Computed values

crystal  system  method  remark  result
hydroxylated monoclinic HfO2(001) slab carrying 7.6 bridging OH groups per square nanometer  band of the antisymmetric Hf-O stretch of OH bonded to two Hf (mixed with the bend of OH bonded to two Hf; symmetric Hf-O stretch of OH bonded to two Hf; 3 modes per cell) at the reacting site before the step O-H* + MoO2Cl2 → O-MoO2Cl* + HCl, simulation cell of 1.1 nm²  PBEsol  not checked against measurements; less sure, as it couples to atoms that were held; rough, from few k-points  infrared intensity (per cell, summed over both in-plane directions) 450 km/mol
amorphous SiO2 with a surface OH density of 4.1 nm⁻²  Ge atom (in GeI2; bonded to 2 I, and to 2 O of the surface) of the adsorbed product of the step O-H* + O-GeI3* → (O)2GeI2* + HI (earlier: GeI4 binds at O-H and loses I as HI), adsorption density 0.69 nm⁻²  HSE06 ΔSCF on r2SCAN+rVV10 geometries  not checked against measurements; one small patch, and a learned potential made the glass; the surface is metastable, as it has a lower form; a 3p hole stands in for the 3d one; the product may have lower forms  core-level Ge 3d5/2 binding-energy shift (relative to Ge bonded to 4 I in gaseous GeI4) 0.26 eV